{"formula": "ordered AlSb0.125As0.875", "sg": "No. 216", "case": "Br-on-Sb substitution, atomically ordered alloy", "xc": "DD-RSH-CAM", "distance from the Br atom to its nearest neighbour, Al (charge +2) [Å]": 2.69, "displacement of the Br atom from the lattice site (charge +2) [Å]": 0.03, "distance from the Br atom to its nearest neighbour, Al (charge 0) [Å]": 2.62, "displacement of the Br atom from the lattice site (charge 0) [Å]": 0.12}
{"formula": "ordered Ga0.5Al0.5Sb", "sg": "No. 115", "case": "Br-on-Sb substitution, atomically ordered alloy", "xc": "DD-RSH-CAM", "distance from the Br atom to its nearest neighbour, Al (charge 0) [Å]": 2.49, "displacement of the Br atom from the lattice site (charge 0) [Å]": 1.08}